Simulation summary

## monoclinic BaLaNiSbO₆ (Cm)
PBEsol+DMFT results
largest persistent d-electron local moment in the paramagnet: 1.870 μB
max. instantaneous d moment: 1.907 μB